{"formula": "substrate-free brookite-type TiO2 film ((010) orientation, 6 cation layers)", "case": "indexed on a 9.2 × 5.4 × 5.1 Å cell, with 5 H2O taken up on each face per 47 Å² cell", "xc": "r2SCAN+rVV10", "remark": "not checked against measurements", "mean bond length in cation plane 1 from each surface, averaged over both sides [Å]": 1.939, "mean bond length in cation plane 2 from each surface, averaged over both sides [Å]": 1.944, "mean bond length in cation plane 3 from each surface, averaged over both sides [Å]": 1.943}
{"formula": "(001) slab in vacuum with 3 cation layers cleaved from bulk α-PbO2-type SnO2 (space group Pbcn)", "case": "indexed on a 4.7 × 5.7 × 5.2 Å cell, bare", "xc": "r2SCAN+rVV10", "remark": "not checked against measurements", "mean bond length in cation plane 1 from each surface, averaged over both sides [Å]": 2.045, "mean bond length in cation plane 2 from each surface, averaged over both sides [Å]": 2.052}